low-density amorphous structure of InGaZnO4 at 4.75 grams per cubic centimetre, O atom (bonded to 1 In and 2 Ga; to 1 In, 1 Ga and 1 Zn without the defect; 1.76 Å from the defect) at an O vacancy (charge 0; the missing O was bonded to 2 In, 1 Ga and 1 Zn; nearest metals Ga at 2.0 Å, Zn at 2.5 Å, In at 2.6 Å, In at 2.9 Å and Zn at 3.3 Å) / DFT-r2SCAN (remark: not checked against measurements; a learned potential made the glass; with the core hole its sign may differ) / initial-state O 1s core-level binding energy shift relative to the O average in the defect-free film 0.26 eV / initial-state contribution to the O 1s binding energy shift, referenced to the same atom with no defect present 0.01 eV